First-principles data

Compound	Symmetry	System	Theory	Remark	Formation enthalpy [eV]
Ga₃PSb₂	P3m1, No. 156	neutral Ga on the Sb site (Ga_Sb) (site 2 of 2), 24-atom supercell, referenced to the pure elements	LDA	doubtful: it includes the strain energy of another functional's geometry	0.96
2H-SiC	P63mc	neutral Li interstitial, 36-atom cell, Si-rich	PBE+D3(BJ)	doubtful: it includes the strain energy of another functional's geometry	3.09
Nb₂CN	R3̄m, No. 166	neutral vacant C site (Va_C), 28-atom supercell, referenced to the pure elements	PET-OMAD-S (machine-learned potential)	-	0.75
LiInTe2	P4/mmm	neutral Te vacancy (next to 4 In and 2 Li), 32-atom cell, from the pure elements	PW91	doubtful: it includes the strain energy of another functional's geometry	0.56
cubic perovskite cesium cadmium fluoride	-	neutral interstitial Cu (Cuᵢ), 40-atom supercell, referenced to the pure elements	r2SCAN	-	4.37
Nb₃WSi₈	Immm, No. 71	neutral vacant Si site (Va_Si) (site 3 of 3), 36-atom supercell, referenced to the pure elements	r2SCAN	-	3.01
BiInAsSb	R3m, No. 160	neutral As on the Bi site (As_Bi), 28-atom supercell, referenced to the pure elements	MACE-MPA-0 (machine-learned potential)	-	0.11
PdPtGe	P1, No. 1	neutral vacant Pt site (Va_Pt) (site 2 of 3), 27-atom supercell, referenced to the pure elements	PET-OMat-S (machine-learned potential)	-	0.85